Computed values

| Compound | Case | Method | Remark | C_Q (e²qQ/h) of ¹⁷O [MHz] |
|---|---|---|---|---|
| melt-quenched amorphous InGaZnO4 (quench rate 3 K/ps) | O atom (bonded to 1 In, 1 Ga and 1 Zn; 2.94 Å from the defect) at interstitial H (charge -1; as H on metal; nearest metals Zn at 1.7 Å, Ga at 1.8 Å, Ga at 3.0 Å, Zn at 3.3 Å and Ga at 3.3 Å) | LAK on r2SCAN geometries | such values missed their lab check; a learned potential made the glass; usually not the lowest form at this charge; includes a lasting rearrangement of the glass | 4.84 |